Simulation summary

crystal, space group, system, theory, result
Ba2 Cd1 F6, "I4/mmm, no. 139", -, vdW-DF2, formation energy -3.8 eV/atom
Sc4 Se1 Te2, "R-3m, no. 166", (11-20)-plane biaxial strain: -1%, DFT-PBEsol, cell volume per atom 23 Å³/atom